Calculated properties

Formula  Space group  Case  Functional  Remark  Result
orthorhombic ScInS3  Cmc21, No. 36  indium-on-scandium antisite defect, in the growth limit that most favours this defect  r2SCAN+rVV10 with HSE06 band edges  -  formation energy with Fermi level at valence band top (charge +2) 0.52 eV; formation energy with Fermi level at valence band top (charge 0) -0.08 eV; formation energy with Fermi level at valence band top (charge -1) 2.70 eV; formation energy with Fermi level at valence band top (charge -2) 5.78 eV
enargite-type Cu3PSe4  -  copper interstitial, in the growth limit that most favours this defect  r2SCAN with HSE06 band edges  further charges may be stable  formation energy with Fermi level in mid gap 1.29 eV
tetragonal Ga4SnSb2Te  I-42m, No. 121  neutral gallium-site vacancy, gallium-rich environment  r2SCAN+rVV10  -  defect formation energy 1.73 eV
BN  F-43m  S on N's site next to Si on B's site  PBE0  -  binding energy (positive if they attract) (S_N(+1) + Si_B(+1) → S_N–Si_B(+2)) -2.12 eV; binding energy (positive if they attract) (S_N(+1) + Si_B(0) → S_N–Si_B(+1)) -0.54 eV; binding energy (positive if they attract) (S_N(+1) + Si_B(-1) → S_N–Si_B(0)) 0.43 eV